Computed values

When the surface reaction MoO$_{2}$Br$_{2}$(ads) + Si(ads) → MoO$_{2}$Br(ads) + SiBr(ads) on Mo(110) bearing 10.7 preadsorbed Si per nm² (1.12 nm² surface supercell) is calculated with harmonic transition-state theory on r²SCAN+rVV10//rev-vdW-DF2 (remark: the same calculation in rev-vdW-DF2 missed its lab check on clean surfaces' barriers; an adsorbed state may be short-lived; the surface itself rearranges; only an estimate, as no saddle converged; may be too fast, as any rise to the separated fragments isn't counted), the common logarithm of the rate constant of the forward reaction in s⁻¹ per site, at 200 °C and unit coverages is 6.9, the common logarithm of the rate constant of the forward reaction in s⁻¹ per site, at 300 °C and unit coverages is 7.7 and the common logarithm of the rate constant of the forward reaction in s⁻¹ per site, at 400 °C and unit coverages is 8.3.

We ran harmonic transition-state theory on r²SCAN+rVV10//rev-vdW-DF2 on the reaction Ru(cymene)(chd)* → Ru(cyclo[C(CH(CH3)2)CHCHC(CH2)CHCH])(chd)* + H* on Ru(0001) precovered with 5.7 NH per nm² (1.59 nm² cell, chd: 1,3-cyclohexadiene, cymene: p-cymene) (remark: the same calculation in rev-vdW-DF2 missed its lab check on clean surfaces' barriers; may be too fast, as any rise to the separated fragments isn't counted) and found that its log10 of the forward rate coefficient in s⁻¹ at 200 °C is 8.0, its log10 of the forward rate coefficient in s⁻¹ at 300 °C is 8.7 and its log10 of the forward rate coefficient in s⁻¹ at 400 °C is 9.1.